Simulation summary

With MACE-MPA-0 (machine-learned potential), we obtain for BaPtBiO6 (P312) (+1% uniaxial strain along [11-20], other dimensions held) a lowest zone-centre optic mode frequency (negative when imaginary) of 72.84 1/cm.

Experimentally, GaSb (zincblende, F-43m) has a thermal conductivity of 0.33 W/(cm K). Calculations on 2H-gallium antimonide with DFT (r2SCAN) yield a lowest zone-centre optic mode frequency (negative when imaginary) of 42.36 1/cm and a lattice thermal conductivity perpendicular to the c axis at 300 K of 31.26 W/(m K).

With MACE-MPA-0+D3(BJ) (machine-learned potential), we obtain for magnesium cadmium zinc selenide (MgCd2Zn3Se6) (Cm, No. 8) a lowest zone-centre optic mode frequency (negative when imaginary) of 33.77 1/cm.

Calculations on NbPd4 intermetallic (I4/m, No. 87) (-0.5% (001) biaxial strain) with PET-OMat-S (machine-learned potential) yield a lowest zone-centre optic mode frequency (negative when imaginary) of 128.7 1/cm.